DFT results

[PBE] Co7Mn (space group Cmm2, orthorhombic), uniaxial strain ∥ [100]: +1%: net magnetic moment μ = 1.7 μB per atom
[r²SCAN] Ni2SrTiZn (space group Amm2, orthorhombic), +2% isotropic strain within the (001) plane: atomic volume = 19 A^3/atom
[PBEsol] Sn2Si2CGe3 (space group R3m): ΔHf = 0.3 eV per atom
[mBJ] N2STh2 (space group I4/mmm, tetragonal): CBM effective mass = 1.22 m_e
[BLYP] CuMg2O3 (space group Immm, orthorhombic) (remark: doubtful): atomic volume = 10 A^3/atom
[PBE+D3(BJ)] W4Se7S (space group Cm), +0.75% shear strain between [001] and [010]: hole effective mass (harmonic mean over directions) = 0.821 m_e, elastic strain energy = 0.290 meV/atom, shear stress σs = 0.631 GPa
[PBEsol] ordered Sc0.5In0.5N (space group C2/m, monoclinic): minimum first-shell distance around N = 2.225 Å, longest N–X distance (X = first-shell neighbor) = 2.345 Å
[rigid-ion Morse (force field)] Ba2SrTi3O9 (space group Pmm2), +3% shear strain between [100] and [001] (remark: doubtful): elastic strain energy = 4.593 meV/atom, shear stress σs = 3.903 GPa